r²SCAN run on BaLaCuO4 (I4mm, No. 107) finished: incompressibility = 125 GPa
r²SCAN run on CsNbWO6 (Imma, No. 74) finished: E_above_hull = 0.0 meV/atom, E_coh per atom = 6.21 eV per atom, D_calc = 5.97 g/cc, SOC-corrected formation energy = -2.630 eV per atom
r²SCAN run on Y12Zn6Sn (Im-3, No. 204) (remark: metallic, and in good metals electrons carry most of the heat) finished: B/G = 3.03, speed of sound (longitudinal) = 3.87 km/s, transverse speed of sound = 1.85 km/s, Debye-averaged speed of sound = 2.08 km/s, Debye temp. = 208 K, lower limit of lattice thermal conductivity = 0.47 W/m·K
r2SCAN+rVV10 run on La6PtSe3S2 (C2/m) finished: wavelength at the reflectance minimum = 530 nm, reflectance at the dip = 13 %
r²SCAN run on FeNi5Pt2 (Pbam, No. 55) finished: spontaneous magnetization = 0.95 T, degree of spin polarisation at the Fermi energy = -57 %
r2SCAN+U+rVV10 shifted to the HSE06 gap run on Pb2FeO2BrCl (Cm, No. 8) finished: direct absorption onset at α = 1 μm⁻¹ = 3.28 eV, calculated blueshift of the absorption onset from the bandgap = 0.59 eV, direct absorption onset at α = 10 μm⁻¹ = 4.15 eV, α at 589 nm (direct transitions only) = 0.00 per μm, ideal solar cell efficiency for a 0.5 μm thick absorber with direct absorption only = 2.1 %
r²SCAN run on HfNbCoSi2 (C2/m, No. 12) finished: E_form = -0.8 eV per atom
r²SCAN run on LaTa4Ge2 (Cmmm, No. 65) finished: electronic density of states N(EF) with SO coupling = 0.62 per eV per atom
r²SCAN run on Ni3Zn2As (R-3m, No. 166) finished: D(EF) = 0.60 per eV per atom
r²SCAN run on Y2PdSn2 (C2/m, No. 12) finished: Sn 5p PDOS per atom integrated over occupied states = 3.0, occupied Sn 5p band center relative to the Fermi level = -2.66 eV
r²SCAN run on CaZn6Al (P4/mmm, No. 123) finished: average Ca Bader charge = 1.41 e, average Zn Bader charge = -0.38 e, average Al Bader charge = 0.88 e
r2SCAN+rVV10 shifted to the HSE06 gap run on KTbHgBr6 (P-31c, No. 163) (remark: 4f levels left out) finished: direct absorption onset at α = 1 μm⁻¹ = 3.51 eV, calculated blueshift of the absorption onset from the bandgap = 0.05 eV, direct absorption onset at α = 10 μm⁻¹ = 4.06 eV, α at 589 nm (direct transitions only) = 0.00 per μm, ideal solar cell efficiency for a 0.5 μm thick absorber with direct absorption only = 1.2 %